{"formula": "rhombohedral Ba2BiSbO6", "xc": "rev-vdW-DF2", "remark": "doubtful: it includes the strain energy of another functional's geometry", "ΔE_mix vs. R-3 BaBiO3 and R-3 BaSbO3 [meV per atom]": -121.9}